Calculated properties

Q: What does CCSD(T)//ωB97X-D3(BJ) give for the gas-phase dissociation BOF2 → BF2 + O (remark: not checked against measurements)?
A: The bond dissociation energy D_0 is 5.66 eV.

Task: estimate the CCSD(T)//ωB97X-D3(BJ) result for gas-phase O3 fragmenting into O2 and atomic oxygen (parent molecule: ozone) (remark: not checked against measurements).
Answer: bond dissociation energy D_0 0.69 eV

Task: estimate the r²SCAN-D4//ωB97X-D3(BJ) result for the gas-phase dissociation MoBr2(CO) → MoBr2 + CO (remark: not checked against measurements).
Answer: bond dissociation energy D_0 1.33 eV

Task: estimate the CCSD(T)//ωB97X-D3(BJ) result for the gas-phase dissociation Mo(OMe) → Mo + OCH3 (remark: not checked against measurements).
Answer: bond dissociation energy D_0 3.06 eV

Task: estimate the r²SCAN-D4//ωB97X-D3(BJ) result for the gas-phase dissociation NiCl(OH) → Ni(OH) + Cl (remark: not checked against measurements).
Answer: bond dissociation energy D_0 4.47 eV

Q: What does PBE0-D3(BJ)//ωB97X-D3(BJ) give for the gas-phase dissociation BH(OtBu) → B(OtBu) + H (remark: not checked against measurements)?
A: The bond dissociation energy D_0 is 2.46 eV.

Q: What does B2GP-PLYP-D3(BJ)//ωB97X-D3(BJ) give for gas-phase AsClBr2 fragmenting into AsBr2 and atomic chlorine (remark: not checked against measurements)?
A: The bond dissociation energy D_0 is 3.05 eV.

Q: What does r²SCAN-D4//ωB97X-D3(BJ) give for the gas-phase dissociation ZnCl(O2CH) → Zn(O2CH) + Cl (remark: not checked against measurements)?
A: The bond dissociation energy D_0 is 4.35 eV.

Q: What does CCSD(T)//ωB97X-D3(BJ) give for AuS → Au + S (gas phase) (remark: not checked against measurements; includes a large, rough spin-orbit shift)?
A: The bond dissociation energy D_0 is 2.66 eV.

Q: What does B2GP-PLYP-D3(BJ)//ωB97X-D3(BJ) give for gas-phase ZnClI fragmenting into ZnCl and atomic iodine (remark: not checked against measurements)?
A: The bond dissociation energy D_0 is 3.22 eV.

Task: estimate the ωB97M-V//ωB97X-D3(BJ) result for gas-phase ScCl2(NCO) fragmenting into ScCl(NCO) and atomic chlorine (remark: not checked against measurements).
Answer: bond dissociation energy D_0 5.19 eV

Q: What does r²SCAN-D4//ωB97X-D3(BJ) give for the gas-phase dissociation GaH2(NHtBu) → GaH2 + NHtBu (remark: not checked against measurements)?
A: The bond dissociation energy D_0 is 3.52 eV.

Q: What does PBE0-D3(BJ)//ωB97X-D3(BJ) give for the gas-phase dissociation n-C3F7I → CF3CF2CFI + F (parent molecule: heptafluoro-1-iodopropane) (remark: not checked against measurements)?
A: The bond dissociation energy D_0 is 4.64 eV.

Q: What does PBE0-D3(BJ)//ωB97X-D3(BJ) give for the gas-phase dissociation GaH(OMe) → Ga(OMe) + H (remark: not checked against measurements)?
A: The bond dissociation energy D_0 is 1.04 eV.

Q: What does CCSD(T)//ωB97X-D3(BJ) give for the gas-phase dissociation iPrCp → C8H10 (SMILES CC(C)C1=CC=C[C]1) + H (parent molecule: isopropylcyclopentadienyl radical) (remark: not checked against measurements)?
A: The bond dissociation energy D_0 is 4.84 eV.

Q: What does r²SCAN-D4//ωB97X-D3(BJ) give for gas-phase GeF2Cl fragmenting into GeF2 and atomic chlorine (remark: not checked against measurements)?
A: The bond dissociation energy D_0 is 1.86 eV.

Q: What does r²SCAN-D4//ωB97X-D3(BJ) give for the gas-phase dissociation TaMeCl → TaCl + CH3 (remark: not checked against measurements; includes a large, rough spin-orbit shift; a ground state's spin is unsure)?
A: The bond dissociation energy D_0 is 3.19 eV.

Q: What does ωB97M-V//ωB97X-D3(BJ) give for the gas-phase dissociation LaCl3(OMe2) → LaCl2(OMe2) + Cl (remark: not checked against measurements)?
A: The bond dissociation energy D_0 is 5.65 eV.

Q: What does PBE0-D3(BJ)//ωB97X-D3(BJ) give for the gas-phase dissociation ZnMe2(SMe2) → ZnMe2 + Me2S (remark: not checked against measurements)?
A: The bond dissociation energy D_0 is 0.25 eV.

Q: What does B2GP-PLYP-D3(BJ)//ωB97X-D3(BJ) give for the gas-phase dissociation WOCl4(SMe2) → WOCl3(SMe2) + Cl (remark: not checked against measurements)?
A: The bond dissociation energy D_0 is 2.53 eV.

Q: What does B2GP-PLYP-D3(BJ)//ωB97X-D3(BJ) give for gas-phase N2H fragmenting into NH and atomic nitrogen (parent molecule: diazenyl radical) (remark: not checked against measurements; the neutral has a lower form)?
A: The bond dissociation energy D_0 is 5.86 eV.

Q: What does PBE0-D3(BJ)//ωB97X-D3(BJ) give for the gas-phase dissociation Ru(CO)3(NMe3) → Ru(CO)3 + NMe3 (remark: not checked against measurements)?
A: The bond dissociation energy D_0 is 1.57 eV.

Q: What does PBE0-D3(BJ)//ωB97X-D3(BJ) give for gas-phase SiClBrI fragmenting into SiClBr and atomic iodine (remark: not checked against measurements)?
A: The bond dissociation energy D_0 is 1.64 eV.

Task: estimate the B2GP-PLYP-D3(BJ)//ωB97X-D3(BJ) result for the gas-phase dissociation Si(vinyl)F3 → Si(vinyl)F2 + F (remark: not checked against measurements).
Answer: bond dissociation energy D_0 6.96 eV

Q: What does CCSD(T)//ωB97X-D3(BJ) give for the dissociation of gaseous InCl(PH3) into InCl and PH3 (remark: not checked against measurements)?
A: The bond dissociation energy D_0 is 0.16 eV.

Q: What does PBE0-D3(BJ)//ωB97X-D3(BJ) give for the gas-phase dissociation Hf(OiPr) → Hf + OiPr (remark: not checked against measurements; an atom's spin-orbit lowering may be too small)?
A: The bond dissociation energy D_0 is 5.18 eV.

Q: What does r²SCAN-D4//ωB97X-D3(BJ) give for the gas-phase dissociation InHF2 → InHF + F (remark: not checked against measurements)?
A: The bond dissociation energy D_0 is 4.69 eV.

Task: estimate the CCSD(T)//ωB97X-D3(BJ) result for gas-phase IrF3(NH2) fragmenting into IrF2(NH2) and atomic fluorine (remark: not checked against measurements).
Answer: bond dissociation energy D_0 3.47 eV

Q: What does PBE0-D3(BJ)//ωB97X-D3(BJ) give for gas-phase P2H4 fragmenting into PH2PH and atomic hydrogen (parent molecule: diphosphane) (remark: not checked against measurements)?
A: The bond dissociation energy D_0 is 3.18 eV.

Task: estimate the ωB97M-V//ωB97X-D3(BJ) result for gas-phase RuH2Cl2 fragmenting into RuH2Cl and atomic chlorine (remark: not checked against measurements; a species has a lower, rearranged form).
Answer: bond dissociation energy D_0 3.61 eV

Task: estimate the ωB97M-V//ωB97X-D3(BJ) result for the gas-phase dissociation Cl2 → Cl + Cl (parent molecule: chlorine) (remark: not checked against measurements).
Answer: bond dissociation energy D_0 2.50 eV

Q: What does B2GP-PLYP-D3(BJ)//ωB97X-D3(BJ) give for gas-phase MoOS2 fragmenting into MoOS and atomic sulfur (remark: not checked against measurements)?
A: The bond dissociation energy D_0 is 4.58 eV.